First-principles data

- SnV₃S₆ (P6₃/mcm): r²SCAN + SOC magnetocrystalline anisotropy K -0.15 MJ/m³, magnetic anisotropy energy (MAE) -0.062 meV per magnetic atom
- C₁₂H₈P₈ (P1̄): r²SCAN+rVV10 volume per atom 13.8 Å³/atom
- Nb₄MnRu₃ (P4/mmm): r2SCAN volume per atom 15.4 Å³/atom
- AlVO₄ (C2/m): r2SCAN C44 79.4 GPa, C55 81.7 GPa, C66 86.6 GPa, C15 2.3 GPa, C25 -11.9 GPa, C35 11.7 GPa
- C₂H₃Cd₂N₃O₅S (C2/c): r²SCAN+rVV10 shifted to the HSE06 gap refractive index n along [010] at λ = 589 nm 1.67, refractive index n at 35° from [100] (λ = 589 nm) 1.75, refractive index n for 589 nm light polarised at 55° to the c axis 1.79
- Mn₃Zn₇ (C2/m): r2SCAN average partial charge on manganese by Bader partitioning 0.42 e, average partial charge on zinc by Bader partitioning -0.18 e
- LaFe₂In (Pmma): r2SCAN E_form -0.17 eV per atom
- CdTe (P6₃/m): r²SCAN+rVV10 average partial charge on cadmium by Bader partitioning 0.63 e, average partial charge on tellurium by Bader partitioning -0.63 e
- Sc₆Sn₂Ge (P6̄2m): r2SCAN closest Sc–Ge contact distance 2.76 Å, closest Sc–Sn contact distance 2.95 Å
- TiRh₄Zn₂Si (P4/mmm): r2SCAN free-carrier plasma energy without interband screening 3.84 eV, minimum Drude plasma frequency over polarization directions 3.58 eV, energy of the lowest-lying plasmon 17.58 eV, solar absorptance at zero transmittance 48 %, VLT (10 nm film) 18 %, width of the energy range where the principal components of Re ε differ in sign 0.00 eV
- Mg5Ag6Au (Immm): r2SCAN volume-specific absorption cross-section σ_abs/V of a small sphere in H₂O (400–700 nm) 18 μm²/μm³, volume-specific absorption cross-section σ_abs/V of a small sphere in H₂O (700–1350 nm) 1.4 μm²/μm³
- AuAlS₂ (C2/c): r²SCAN+rVV10 calculated minimum vertical gap between the valence and conduction bands 3.06 eV, calculated band-gap energy (incl. SOC) 2.82 eV
- C₂₁H₁₅NS₂ (P1̄): r²SCAN+rVV10 E_form 0.04 eV per atom
- SrB2Se6 (Cmc21): r²SCAN+rVV10 mean Sr Bader volume 20.8 Å³, mean B Bader volume 6.3 Å³, mean Se Bader volume 31.2 Å³
- Ag₃GeF₆ (Pnnm): r2SCAN ω_p 2.19 eV, rms Fermi velocity ⟨v_F²⟩^(1/2) 3.51 ×10⁵ m/s, product of electrical resistivity ρ and carrier mean free path λ 39.6 ×10⁻¹⁶ Ω m², ω_p,min 1.80 eV, Drude plasma energy (maximum over directions) 2.75 eV, ρλ along the most favorable axis 29.2 ×10⁻¹⁶ Ω m²
- C₁₃H₆O₄S₅ (Cm): HSE06 calculated minimum vertical gap between the valence and conduction bands 2.82 eV, calculated band-gap energy (incl. SOC) 2.80 eV
- MgInSn₂ (P4/mmm): r2SCAN D(E_F) 0.45 per eV per atom
- Li₈NpO₆ (R3̄): r²SCAN shifted to the HSE06 gap direct absorption onset at α = 1 μm⁻¹ 3.78 eV, calculated onset energy in excess of the band gap E_g 0.05 eV, direct absorption onset at α = 10 μm⁻¹ 6.26 eV, absorption coefficient at 589 nm from direct transitions 0.00 per μm, η_max of an ideal 0.5 μm thick solar cell (direct transitions only) 0.2 %
- Ag8OF6 (R-3): r2SCAN C15 -1.1 GPa
- LaPdAu2 (Cmcm): r2SCAN E_form -0.81 eV per atom
- RhSbTe (P2₁3): r2SCAN rhodium electric field gradient (V_zz) -5.10 ×10²¹ V/m², EFG asymmetry parameter η at the Rh site 0.00, antimony electric field gradient (V_zz) 30.1 ×10²¹ V/m², EFG asymmetry parameter η at the Sb site 0.00, size of the Sb NMR quadrupolar coupling C_Q 395 MHz, maximum antimony nuclear quadrupole resonance (NQR) frequency 118 MHz
- LuIrSi (Pnma): r2SCAN mean Lu Bader volume 13.5 Å³, mean Ir Bader volume 23.4 Å³, mean Si Bader volume 14.1 Å³
- LaY₅N₆ (C2/m): r2SCAN effective hole mass m_h parallel to [101̄] 0.46 m_0, effective hole mass m_h parallel to [101] 0.65 m_0, m_h* (∥ b) 0.68 m_0
- SrZnGe2 (Cmcm): r2SCAN bulk modulus 57 GPa